Computed values

Compound & Case & Method & Remark & Result \\
\hline
[Mg(H2O)6]^2+ + NH3 <=> [Mg(NH3)(H2O)5]^2+ + H2O (aqueous) & - & PBE0-D3(BJ)/SMD//B3LYP-D4 with 12 explicit outer waters & the same calculation in ωB97M-V/SMD missed its lab check; the method's mean absolute error on like measurements is 2.2 log units & base-10 logarithm of the binding constant K at 25 °C 2.1 \\
reaction [Co(H2O)6]³⁺ + C2H3O2⁻ ⇌ [Co(C2H3O2)(H2O)5]²⁺ + H2O in aqueous solution & ligand, in any protonation state: acetate & ωB97M-V/C-PCM//B3LYP-D4 with no outer waters & the same calculation in ωB97M-V/SMD missed its lab check & base-10 logarithm of the binding constant K at 25 °C 28.6 \\
reaction [Fe(H2O)6]³⁺ + CH4N2S ⇌ [Fe(CH4N2S)(H2O)5]³⁺ + H2O in aqueous solution & ligand, in any protonation state: thiourea & r2SCAN-D4/SMD//B3LYP-D4 with no outer waters & the same calculation in ωB97M-V/SMD missed its lab check; the method's mean absolute error on like measurements is 8.8 log units & base-10 logarithm of the binding constant K at 25 °C 5.1 \\
the aqueous equilibrium [Cu(H2O)6]²⁺ + C4H13N3 ⇌ [Cu(C4H13N3)(H2O)2]²⁺ + 4 H2O & ligand, in any protonation state: diethylenetriamine & ωB97M-V/C-PCM//B3LYP-D4 with no outer waters & the same calculation in ωB97M-V/SMD missed its lab check & base-10 logarithm of the binding constant K at 25 °C 31.3 \\
anation of [AuCl2(H2O)2]⁺ by Cl⁻ to yield [AuCl3(H2O)] and H2O in aqueous medium & - & PBE0-D3(BJ)/SMD//B3LYP-D4 with no outer waters & the same calculation in ωB97M-V/SMD missed its lab check; the method's mean absolute error on like measurements is 8.8 log units & base-10 logarithm of the binding constant K at 25 °C 20.3 \\
F⁻ coordination to aqueous [CeF3(H2O)3] forming [CeF4(H2O)2]⁻ with loss of H2O & - & r2SCAN-D4/SMD//B3LYP-D4 with no outer waters & the same calculation in ωB97M-V/SMD missed its lab check; the method's mean absolute error on like measurements is 8.8 log units; Ce's f orbital was held fixed, which can move it by several kJ/mol & base-10 logarithm of the binding constant K at 25 °C 12.4 \\
the aqueous equilibrium [Cu(H2O)4]⁺ + C2H3N ⇌ [Cu(C2H3N)(H2O)3]⁺ + H2O & ligand, in any protonation state: acetonitrile & ωB97M-V/SMD//B3LYP-D4 with no outer waters & this method missed its lab check; the method's mean absolute error on like measurements is 8.1 log units & base-10 logarithm of the binding constant K at 25 °C 3.8; standard Gibbs energy of reaction (ΔrG°) at 25 °C -21.7 kJ/mol \\
reaction [Ga(NH3)5(H2O)]³⁺ + NH3 ⇌ [Ga(NH3)6]³⁺ + H2O in aqueous solution & - & ωB97M-V/SMD//B3LYP-D4 with no outer waters & this method missed its lab check; the method's mean absolute error on like measurements is 8.1 log units & base-10 logarithm of the binding constant K at 25 °C 4.1; standard Gibbs energy of reaction (ΔrG°) at 25 °C -23.5 kJ/mol \\
conversion of aqueous [Co(H2O)6]²⁺ to [Co(C2H3O3)(H2O)4]⁺ with uptake of one C2H3O3⁻ and loss of 2 H2O & ligand, in any protonation state: glycolate & ωB97M-V/C-PCM//B3LYP-D4 with no outer waters & the same calculation in ωB97M-V/SMD missed its lab check & base-10 logarithm of the binding constant K at 25 °C 8.8 \\
the aqueous equilibrium [Ce(H2O)9]⁴⁺ + H2PO4⁻ ⇌ [Ce(H2PO4)(H2O)8]³⁺ + H2O & ligand, in any protonation state: phosphate & PBE0-D3(BJ)/SMD//B3LYP-D4 with 12 explicit outer waters & the same calculation in ωB97M-V/SMD missed its lab check; the method's mean absolute error on like measurements is 2.2 log units & base-10 logarithm of the binding constant K at 25 °C 2.8 \\
reaction [In(H2O)6]³⁺ + C4H4NO2⁻ ⇌ [In(C4H4NO2)(H2O)5]²⁺ + H2O in aqueous solution & ligand, in any protonation state: succinimidate & r2SCAN-D4/SMD//B3LYP-D4 with no outer waters & the same calculation in ωB97M-V/SMD missed its lab check; the method's mean absolute error on like measurements is 8.8 log units & base-10 logarithm of the binding constant K at 25 °C 16.5 \\
the aqueous equilibrium [Ru(H2O)6]³⁺ + C2H3N ⇌ [Ru(C2H3N)(H2O)5]³⁺ + H2O & ligand, in any protonation state: acetonitrile & PBE0-D3(BJ)/SMD//B3LYP-D4 with 12 explicit outer waters & the same calculation in ωB97M-V/SMD missed its lab check; the method's mean absolute error on like measurements is 2.2 log units & base-10 logarithm of the binding constant K at 25 °C 8.0 \\
[Ga(H2O)6]³⁺(aq) + C4H5NO4²⁻(aq) ⇌ [Ga(C4H5NO4)(H2O)3]⁺(aq) + 3 H2O & ligand, in any protonation state: L-aspartate & ωB97M-V/SMD//B3LYP-D4 with 12 explicit outer waters & this method missed its lab check; the method's mean absolute error on like measurements is 1.8 log units & base-10 logarithm of the binding constant K at 25 °C 14.9; standard Gibbs energy of reaction (ΔrG°) at 25 °C -85.2 kJ/mol \\
reaction [Al(H2O)6]³⁺ + C2F3O2⁻ ⇌ [Al(C2F3O2)(H2O)5]²⁺ + H2O in aqueous solution & ligand, in any protonation state: trifluoroacetate & ωB97M-V/SMD//B3LYP-D4 with no outer waters & this method missed its lab check; the method's mean absolute error on like measurements is 8.1 log units & base-10 logarithm of the binding constant K at 25 °C 6.6; standard Gibbs energy of reaction (ΔrG°) at 25 °C -37.5 kJ/mol \\
aqueous equilibrium [Ga(H2O)6]³⁺ + C6H5O7³⁻ ⇌ [Ga(C6H5O7)(H2O)3] + 3 H2O & ligand, in any protonation state: citrate & PBE0-D3(BJ)/SMD//B3LYP-D4 with 12 explicit outer waters & the same calculation in ωB97M-V/SMD missed its lab check; the method's mean absolute error on like measurements is 2.2 log units & base-10 logarithm of the binding constant K at 25 °C 17.2 \\
the aqueous equilibrium [Ru(CH3N5)(OH)(H2O)4]²⁺ + CH2N5⁻ ⇌ [Ru(CH3N5)2(OH)2(H2O)2]⁺ + H2O & ligand, in any protonation state: 5-aminotetrazolate & PBE0-D3(BJ)/SMD//B3LYP-D4 with 12 explicit outer waters & the same calculation in ωB97M-V/SMD missed its lab check; the method's mean absolute error on like measurements is 2.2 log units & base-10 logarithm of the binding constant K at 25 °C 6.6 \\
C4H4O4²⁻ binding to [Al(H2O)6]³⁺ in water to give [Al(C4H4O4)(H2O)5]⁺ with release of H2O & ligand, in any protonation state: succinate & r2SCAN-D4/SMD//B3LYP-D4 with 12 explicit outer waters & the same calculation in ωB97M-V/SMD missed its lab check; the method's mean absolute error on like measurements is 1.9 log units & base-10 logarithm of the binding constant K at 25 °C 5.9 \\
conversion of aqueous [Ca(H2O)8]²⁺ to [Ca(C2H4NO2)(H2O)5]⁺ with uptake of one C2H4NO2⁻ and loss of 3 H2O & ligand, in any protonation state: glycinate & PBE0-D3(BJ)/SMD//B3LYP-D4 with 12 explicit outer waters & the same calculation in ωB97M-V/SMD missed its lab check; the method's mean absolute error on like measurements is 2.2 log units & base-10 logarithm of the binding constant K at 25 °C 3.6 \\
Cl⁻ coordination to aqueous [HfCl5(H2O)]⁻ that releases H2O and forms [HfCl6]²⁻ & - & r2SCAN-D4/SMD//B3LYP-D4 with no outer waters & the same calculation in ωB97M-V/SMD missed its lab check; the method's mean absolute error on like measurements is 8.8 log units & base-10 logarithm of the binding constant K at 25 °C 4.6 \\
[Zn(C2H3N3)(H2O)5]^2+ + C2H3N3 <=> [Zn(C2H3N3)2(H2O)4]^2+ + H2O (aqueous) & ligand, in any protonation state: 1,2,4-triazole & r2SCAN-D4/SMD//B3LYP-D4 with no outer waters & the same calculation in ωB97M-V/SMD missed its lab check; the method's mean absolute error on like measurements is 8.8 log units & base-10 logarithm of the binding constant K at 25 °C -1.1 \\
F⁻ coordination to aqueous [GeF5(H2O)]⁻ that releases H2O and forms [GeF6]²⁻ & - & r2SCAN-D4/SMD//B3LYP-D4 with no outer waters & the same calculation in ωB97M-V/SMD missed its lab check; the method's mean absolute error on like measurements is 8.8 log units & base-10 logarithm of the binding constant K at 25 °C 17.5 \\
the aqueous equilibrium [In(H2O)6]³⁺ + C5H7NO4²⁻ ⇌ [In(C5H7NO4)(H2O)3]⁺ + 3 H2O & ligand, in any protonation state: L-glutamate & ωB97M-V/SMD//B3LYP-D4 with no outer waters & this method missed its lab check; the method's mean absolute error on like measurements is 8.1 log units & base-10 logarithm of the binding constant K at 25 °C 29.0; standard Gibbs energy of reaction (ΔrG°) at 25 °C -165.6 kJ/mol \\
Cl⁻ coordination to aqueous [SbCl4(H2O)]⁻ that releases H2O and forms [SbCl5]²⁻ & - & PBE0-D3(BJ)/SMD//B3LYP-D4 with no outer waters & the same calculation in ωB97M-V/SMD missed its lab check; the method's mean absolute error on like measurements is 8.8 log units & base-10 logarithm of the binding constant K at 25 °C 3.9 \\
anation of [CoF2(H2O)4]⁺ by F⁻ to yield [CoF3(H2O)3] and H2O in aqueous medium & - & ωB97M-V/SMD//B3LYP-D4 with 12 explicit outer waters plus a DLPNO-CCSD(T) correction found without them & the same calculation in ωB97M-V/SMD missed its lab check; the method's mean absolute error on like measurements is 2.3 log units & base-10 logarithm of the binding constant K at 25 °C 3.6 \\